LAK run on Sr3Si2As4 (C2/c) finished: calculated smallest direct gap = 1.450 eV
PBE0 run on GaS, sheet, +3.6% biaxial strain in its plane finished: electron affinity = 4.0 eV
r2SCAN+SOC run on Sc₂Ge₂Te₅ (P3̄m1) finished: mean electron mass = 0.20 electron masses
GGA-PBE run on AuAlSe₂ (P6₃/mmc) finished: energy of formation = -0.5 eV per atom